Calculated properties

formula	symmetry	case	method	result
MgScAl6 intermetallic	P4/mmm	-	PBEsol	cell volume per atom 17.2 Å3/atom
Ti7In4 intermetallic	R-3m	ε_[0001] = -0.5%, uniaxial	PBEsol	mean lateral strain ε_lat 0.121 %